First-principles data

Task: estimate the RPBE result for In2BiTe [R-3m] (face: (1 0 4)) (remark: on (10−14)).
Answer: RPBE potential of zero charge U_PZC -0.59 V and double-layer capacitance (RPBE) 17.1 μF/cm²

Q: What does RPBE give for Pt3Bi4Te2 [P3] (remark: on (10−11))?
A: The RPBE potential of zero charge U_PZC is -0.53 V and the double-layer capacitance (RPBE) is 16.7 μF/cm².

Task: estimate the RPBE result for FeCo3Al2 [#164] (remark: on (10−12)).
Answer: RPBE potential of zero charge U_PZC -0.14 V and double-layer capacitance (RPBE) 18.7 μF/cm²

Task: estimate the RPBE result for In5Sn6 [#12] (face: (1 0 -1)) (remark: on (10−1)).
Answer: RPBE potential of zero charge U_PZC -0.89 V and double-layer capacitance (RPBE) 17.6 μF/cm²

Q: What does RPBE give for TlBi [P21/m] (face: (0 1 0)) (remark: on (010))?
A: The RPBE potential of zero charge U_PZC is -1.14 V and the double-layer capacitance (RPBE) is 14.8 μF/cm².

Task: estimate the RPBE result for Pd6Ag5Sn [#47] (remark: on (113)).
Answer: RPBE potential of zero charge U_PZC -0.16 V and double-layer capacitance (RPBE) 15.9 μF/cm²

Q: What does RPBE give for Fe2Co3Ge [#164] (face: (1 0 4)) (remark: on (10−14))?
A: The RPBE potential of zero charge U_PZC is -0.19 V and the double-layer capacitance (RPBE) is 18.1 μF/cm².

Q: What does RPBE give for Zn2InSb5 [#8] (face: (2 0 -1)) (remark: on (20−1))?
A: The RPBE potential of zero charge U_PZC is -0.85 V and the double-layer capacitance (RPBE) is 15.2 μF/cm².

Task: estimate the RPBE result for SrPd5Sn3 [Pnma] (remark: on (100)).
Answer: RPBE potential of zero charge U_PZC -1.84 V and double-layer capacitance (RPBE) 14.8 μF/cm²

Task: estimate the RPBE result for BiPtSe [#198] (face: (1 1 0)) (remark: on (110)).
Answer: RPBE potential of zero charge U_PZC -0.16 V and double-layer capacitance (RPBE) 15.5 μF/cm²